Calculated properties

Task: estimate the MACE-MPA-0+D3(BJ) (machine-learned potential) result for a nanosheet of Bi2Se2Te (-2% biaxial strain in its plane).
Answer: E(ε) − E(0) 5.816 meV atom⁻¹ and average in-plane stress (tensile positive) -1.570 N/m

Task: estimate the PET-OMAD-S (machine-learned potential) result for Zr5C2N3 (No. 166) (-1.5% biaxial strain in the (0001) plane).
Answer: E(ε) − E(0) 7.355 meV atom⁻¹ and average in-plane normal stress (+ tensile, − compressive) -6.539 GPa

Q: What does PET-MAD-S 1.6 (machine-learned potential) give for AuCu3-type ThSn3 (Pm-3m) (-1% biaxial strain in the (001) plane)?
A: The E(ε) − E(0) is 0.743 meV atom⁻¹ and the average in-plane normal stress (+ tensile, − compressive) is -0.537 GPa.

Q: What does GFN1-xTB (tight binding) give for Ge5Si3 (No. 156) (+1.6% uniaxial strain along [1-100], other dimensions held)?
A: The E(ε) − E(0) is 2.366 meV atom⁻¹ and the axial stress under uniaxial loading (tensile positive) is 1.980 GPa.